formula & symmetry & case & method & remark & result \\
\hline
clean Ru(0001) & - & reaction Hf(NO3)4 → HfN4O12* (with its ring open) at a full inhibitor layer of butanethiol (bound by BuSH → C4H9S* + ½ H2; 5.7 per nm²), 1.57 nm² supercell & r2SCAN+rVV10 & not checked against measurements; an unconfirmed saddle; the inhibitors move aside, over an unknown barrier & transition-state energy (relative to the separated reactants) 1.61 eV \\
IrF$_{6}$_ads + BH$_{2}$_ads → IrF$_{5}$_ads + BH$_{2}$F_ads over Ir(111) & - & - & rev-vdW-DF2 & this method missed its lab check; a reactant or product has no intact minimum; further bonds break past the saddle & activation barrier from the separately adsorbed reactants 0.40 eV \\
reaction SiH$_{2}$(SiH$_{3}$)-SiH$_{3}$ + F⁻ (Si-Si cleavage, aqueous, Si cluster model) & - & 1 further explicit water, etchant at 1 mol/L, associative path & r2SCAN-D4/SMD//B3LYP-D4 & this method missed its lab check; no saddle was found, so a constrained structure stands in for it; with so few waters the separated reactants lie too high, so the etchant seems too reactive & Gibbs energy of the third transition state relative to the separated reactants (Si-O forms, 25 °C) 64.6 kJ/mol \\
rock-salt GaN co-doped with 12.5 at.% Ca and 12.5 at.% Ti (cation basis) & - & σ = 0, single SQS configuration, Ga$_{36}$Ca$_{6}$Ti$_{6}$N$_{48}$ & GGA-PBEsol & not checked against measurements & lattice constant a 4.408 Å \\
quartz (SiO$_{2}$) & P3$_{2}$21, No. 154 & Na$_{\mathrm{i}}$ center & r2SCAN with HSE06 band edges + a polaron self-interaction correction & a lower state may be missing; the host's gap may be too narrow & transition level above valence band (+1/0) 6.57 eV; transition level below conduction band (+1/0) 1.22 eV \\
amorphous InGaZnO4 & - & Zn atom (neighbours O at 1.92, 1.96 and 2.01 Å; H at 1.74 Å; nearest metal In at 3.09 Å; 1.74 Å from the defect) at an O vacancy holding one H (charge +1; as H on metal; the missing O was bonded to 3 In and 1 Zn; nearest metals Zn at 1.9 Å, In at 2.0 Å, In at 2.4 Å, In at 2.4 Å and Ga at 3.5 Å) & r²SCAN & such values missed their lab check; a learned potential made the glass; the sign means little, as η is near 1 & quadrupole coupling C_Q of ⁶⁷Zn 20.7 MHz; field-gradient asymmetry η 0.86 \\
TiAlN2 & I41/amd & interstitial O, most stable site, O takes a site of N and pushes that atom out, O next to 2 Al and 3 Ti and 1 N, host N displaced off the lattice sites, O taken from H2O with release of H2 & r²SCAN & not checked against measurements & solution energy (without zero-point energy) 3.02 eV; solution energy (with zero-point energy) 2.80 eV \\
pair of neutral P and Ga atoms in vacuum & - & lowest-energy state found, classical scattering from the repulsive branch, as a function of c.m. collision energy & scalar-relativistic PBE0 & not checked against measurements & momentum-transfer cross section (at 100 eV) 3.10 Å²; momentum-transfer cross section (at 300 eV) 1.83 Å²; momentum-transfer cross section (at 1000 eV) 0.951 Å²; momentum-transfer cross section (at 3000 eV) 0.445 Å² \\
hexagonal NiSb & - & after r2SCAN structural relaxation & r2SCAN + SOC + Boltzmann transport with a constant mean free path & the same calculation in r2SCAN missed its lab check; the mean Hall coefficient's sign depends on the scattering that is assumed & ordinary weak-field Hall coefficient at 295 K (negative if electron-like) (field along a) 0.668 ×10⁻¹⁰ m³/C; ordinary weak-field Hall coefficient at 295 K (negative if electron-like) (field along c) -1.03 ×10⁻¹⁰ m³/C; ordinary weak-field Hall coefficient at 295 K (negative if electron-like) (averaged over directions) 0.103 ×10⁻¹⁰ m³/C \\
clean Cu(111) & - & trichloro(cyclopentadienyl)hafnium adsorbed on a full inhibitor layer of acetylacetone (enol) (bound by Hacac → C5H7O2* + ½ H2; 2.7 per nm²), 1.48 nm² supercell & transition-state theory on optB88-vdW//r2SCAN+rVV10 & not checked against measurements; it binds more strongly between the inhibitors; rates may be too high at low temperature; the inhibitors move aside, over an unknown barrier; with estimated vibrations & Arrhenius activation energy of molecular desorption (250 °C) 0.75 eV; log10 of the rate constant of molecular desorption in s⁻¹ (150 °C) 9.3; log10 of the rate constant of molecular desorption in s⁻¹ (250 °C) 11.0; log10 of the rate constant of molecular desorption in s⁻¹ (350 °C) 12.1 \\
alpha-AlF3 & R-3c & Ni on Al's site & r²SCAN & - & unpaired electrons (charge +1) 0.0; unpaired electrons (charge -1) 2; local moment on the Ni atom (charge -1, in its PAW sphere) 1.78 μB \\
SiH(NMe2)3 adsorbed on bare Si(100), with buckled dimers (p(2×2)) & - & coverage 0.85 per nm², reacted: split into SiC4H13N2 (on Si) and C2H6N (on Si), 1 Si-N bond opened & r2SCAN+rVV10 & this method missed its lab check; other products may be lower & reactive adsorption energy from the gas (negative if exothermic) -3.26 eV \\